## Zn5Se4S (#160), neutral vacant Zn site (Va_Zn)
r2SCAN+rVV10 results
change of the net moment by a vacancy: 0.00 μB

## TiCs2Ge3O9 (#176), neutral vacant O site (Va_O)
DFT-r2SCAN results
change of the net moment by a vacancy: 0.00 μB

## LaNbN2 (R-3m), neutral N vacancy
DFT-r2SCAN results
change of the net moment by a vacancy: 0.00 μB

## AlGeTe (#166), neutral vacant Te site (Va_Te)
r2SCAN+D4 results
change of the net moment by a vacancy: 0.00 μB

## CdPdCa (#62), neutral vacant Ca site (Va_Ca)
DFT-r2SCAN results
change of the net moment by a vacancy: 0.00 μB

## Al6C3N2 (#166), neutral vacant Al site (Va_Al)
DFT-r2SCAN results
change of the net moment by a vacancy: 1.24 μB

## InCuSeS (#24), neutral vacant Cu site (Va_Cu)
DFT-r2SCAN results
change of the net moment by a vacancy: 0.00 μB

## CoMgP4O12 (#15), neutral vacant O site (Va_O)
r2SCAN+U results
change of the net moment by a vacancy: 0.00 μB